DFT results

Calculations on a freestanding (001)-oriented monoclinic Hf₀.₅Zr₀.₅O₂ (P21/c) thin film with a thickness of 6 cation layers (Hf and Zr in alternate planes, 2×1 cell, bare, doped with 1 Si for Hf per 53 Å² cell, dopants in the outermost cation layer at the face with the lower vacuum level before doping) with LDA on r²SCAN+rVV10 geometries (remark: the same calculation in r2SCAN+rVV10 missed its lab check; includes a lasting rearrangement of the host) yield a dopant segregation energy referenced to the film's central layers (negative when segregation is favoured) of -1.816 eV per Si.